Computed values

Q: What does ωB97M-V//r2SCAN+rVV10 give for the ligand transfer F* + AlCl2(CH3) → Cl* + AlFCl(CH3), which hands Cl to a top Al atom (originally bonded to 3 O and 3 F) on fluorinated α-Al2O3(0001), θ(F) = 15.3 nm⁻² (simulation cell with a 1.37 nm² cross-section parallel to the surface) (remark: r2SCAN+rVV10 missed its lab check on barriers; a surface atom is also pulled from its site)?
A: The activation barrier (from the adsorbed state) is 1.40 eV, the transition-state energy (relative to the separated reactants) is 0.98 eV and the reverse barrier (from the adsorbed products) is 0.27 eV.

Task: estimate the RPBE//r2SCAN+rVV10 result for the etch step *GaCl + Cl2(g) → *GaCl-Cl + Cl (on 1 N), where Cl is shared with Ga (Cl2 splitting its Cl-Cl bond; once the site has reacted with 1 Cl2) on bare GaN(10-10) (0.99 nm² cell) (remark: not checked against measurements; a barrierless path may exist; a higher saddle may lie on the way; a lower path may exist; the saddle covers only a later part of the step).
Answer: activation barrier (from the start of the path) 0.56 eV and transition-state energy (relative to the separated reactants) -1.33 eV

Q: What does HSE06-D3(BJ)//r2SCAN+rVV10 give for the etch step (*N)Si(OH)3 + H2O(g) → *NH + Si(OH)4(g) (H2O breaking the last Si-N back bond; once the site has reacted with 2 H2O; the site also has a dative bond to *NH2) on β-Si3N4(10-10) with 4.5 NH2 and 4.5 NH per nm² (1.32 nm² cell) (remark: r2SCAN+rVV10 missed its lab check on barriers; a barrierless path may exist; a higher saddle may lie on the way; a lower path may exist)?
A: The activation barrier (from the adsorbed state) is 1.26 eV, the transition-state energy (relative to the separated reactants) is 0.56 eV, the reverse barrier (from the adsorbed products) is 2.06 eV and the overall barrier (largest rise from any state to a later one, desorption included) is 1.44 eV.

Q: What does HSE06-D3(BJ)//r2SCAN+rVV10 give for the reaction F* + H* → HF(g) (recombinative desorption) at two top atoms that face each other across a trough (Si-F and Si-H) on otherwise hydrogen-terminated Si(110) surface (cell cross-section 1.25 nm² parallel to the surface) (remark: r2SCAN+rVV10 missed its lab check on barriers; a spin crossing wasn't calculated; no saddle was found)?
A: The activation barrier is 3.15 eV and the overall barrier (largest rise from any state to a later one, desorption included) is 3.17 eV.

Q: What does HSE06-D3(BJ)//r2SCAN+rVV10 with a ωB97M-V cluster correction give for the reaction O-H* + Mg(EtCp)2 → O-Mg(EtCp)* + EtCpH (first ligand exchange) on (101)-oriented alpha-cristobalite SiO2 with a silanol number of 4.9 OH/nm2 (all single silanols) (calculated in a cell of 1.63 square nanometers) (remark: r2SCAN+rVV10 missed its lab check on barriers)?
A: The activation barrier (from the adsorbed state) is 0.37 eV, the transition-state energy (relative to the separated reactants) is -0.70 eV and the reverse barrier (largest rise from a minimum to a saddle) is 0.84 eV.

Task: estimate the rev-vdW-DF2//r2SCAN+rVV10 result for the etch step (*N)(*O)2Si(NH2) + HF(g) + NH3(g) → (*N)(*O)2SiF + NH3(g) + NH3(g) (HF replacing NH2, with NH3 as the proton's relay) on amorphous Si2N2O with 1.7 NH2, 3.4 OH and 3.4 NH per nm² (at the Si that starts bonded to O at 1.63, O at 1.64, N at 1.71 and N at 1.72 Å, whose 1.71 Å bond breaks, 1.18 nm² cell) (remark: r2SCAN+rVV10 missed its lab check on barriers; a higher saddle may lie on the way; a proton is already shared or passed in the adsorbed state; its edge-sharing tetrahedra may be unusually reactive; one patch of a glass that a learned potential made; one site of one small amorphous model; other bonds change too; the saddle covers only a later part of the step; the saddle may be that of another motion; the surface is metastable, as it has a lower form).
Answer: activation barrier (from the adsorbed state) 0.43 eV

Q: What does HSE06-D3(BJ)//r2SCAN+rVV10 give for the etch step (*GeH)(*Si)2Si(OH) + H2O(g) → (*Si)2Si(OH)2 + *GeH2 (H2O breaking the Si-Ge dimer bond) on Si0.5Ge0.5(100) with mixed Si-OH/Ge-H dimer termination, on alternate sides of the row (site Si initially bonded to O (1.66 Å), Si (2.35 Å), Si (2.37 Å) and Ge (2.47 Å), 1.22 nm² cell) (remark: r2SCAN+rVV10 missed its lab check on barriers; one random arrangement of the alloy)?
A: The activation barrier (from the adsorbed state) is 1.35 eV, the transition-state energy (relative to the separated reactants) is 0.74 eV and the reverse barrier is 1.67 eV.

Q: What does rev-vdW-DF2 on r2SCAN+rVV10 geometries give for the reaction Si-N + CH3OH → Si-OCH3 + H-N of one molecule with one Si-N bond in SiBCN (amorphous, 8 at% H, model formula Si28B24N54C8H10) (at the bond with the lowest TS energy found) (remark: barely checked against measurements; the glass is a bond-switching model; this glass's gap and easiest reactions may be those of defects; probably about 0.2 eV too low, to judge by coupled cluster on molecules)?
A: The activation barrier (from the molecule's lowest state beside the bond) is 0.45 eV.

Q: What does r2SCAN+rVV10 give for the reaction Sb(CH3)3(g) → Sb(CH3)2* + CH3* (dissociative adsorption) at two atoms of one trimer (bare As and bare As) on bare GaAs(111)B-(2×2) (cell cross-section 1.66 nm² parallel to the surface) (remark: this method missed its lab check on barriers; a lower path may exist)?
A: The activation barrier (from the adsorbed state) is 2.46 eV, the transition-state energy (relative to the separated reactants) is 1.92 eV and the overall barrier (largest rise from any state to a later one) is 2.46 eV.

Q: What does RPBE//r2SCAN+rVV10 give for the reaction GaCl3(g) + H* → GaCl2* + HCl(g) (exchange with a surface group; the two bonds swap partners) at a surface Ge atom on (111) face of germanium capped with hydrogen atoms (cell cross-section 1.25 nm² parallel to the surface) (remark: not checked against measurements)?
A: The activation barrier (from the adsorbed state) is 1.32 eV, the transition-state energy (relative to the separated reactants) is 1.32 eV and the reverse barrier (from the adsorbed products) is 0.92 eV.

Task: estimate the rev-vdW-DF2//r2SCAN+rVV10 result for the etch step *AuF + *F → AuF2(g) (the Au is an adatom, and takes F from the terrace) on Au(111) with 0.9×10¹⁴ F/cm² on its terrace (simulation cell with a 1.16 nm² cross-section parallel to the surface) (remark: not checked against measurements).
Answer: activation barrier 0.25 eV and reverse barrier (from the adsorbed products) 0.72 eV

Task: estimate the rev-vdW-DF2 on r2SCAN+rVV10 geometries result for the reaction Si-O + H2S → Si-SH + H-O of one molecule with one Si-O bond in glassy HfSiO4 (scissile Si–O bond of 1.61 Å, picked for low TS and product energy, attacked Si bound to 4 O, leaving O bound to 1 Si and 1 Hf at an angle of 137° to the bond) (remark: barely checked against measurements; a learned potential made the glass; other bonds change too; probably about 0.2 eV too low, to judge by coupled cluster on molecules; the search is unsure in glasses with a metal; the highest of 2 saddles; includes the molecule's move from another atom, where it may react more easily; the attacked bond doesn't fully break; a higher saddle may lie on the way).
Answer: activation barrier (from the molecule's lowest state beside the bond) 0.57 eV

Task: estimate the rev-vdW-DF2 on r2SCAN+rVV10 geometries result for the reaction La-O + H2O → La-OH + H-O of one molecule with one La-O bond in glassy La2O3 (one representative bond of length 2.34 Å between the attacked La (bound to 7 O) and the departing O (bound to 4 La, at 96°, 102° and 102° to the bond)) (remark: barely checked against measurements; a learned potential made the glass; other bonds change too; probably about 0.2 eV too low, to judge by coupled cluster on molecules; the search is unsure in glasses with a metal; next to no barrier is left with zero-point energy; the attacked bond doesn't fully break).
Answer: activation barrier (from the molecule's lowest state beside the bond) 0.04 eV

Task: estimate the r2SCAN+rVV10 result for the ligand transfer O* + COF2 → O-COF* + F*, which hands F to a top Ga atom (originally bonded to 3 O) on clean β-Ga2O3(010) (simulation cell with a 1.37 nm² cross-section parallel to the surface) (remark: not checked against measurements; no saddle was found; the barrier from the intact adsorbed state is unknown; the surface is metastable, as it has a lower form).
Answer: activation barrier (from the start of the path) 0.00 eV

Task: estimate the r2SCAN+rVV10 result for the etch step HCl(g) → Cl (on 1 Cu) + H (on 1 O), with the surface's Cu-Cu formed, and Cu-Cu parted (HCl splitting its H-Cl bond, starting over Cu and O) on bare (111)-oriented Cu2O substrate (computational cell spanning 1.24 nm² in the surface plane) (remark: not checked against measurements; no saddle was found; the surface is metastable, as it has a lower form).
Answer: activation barrier (from the start of the path) 0.00 eV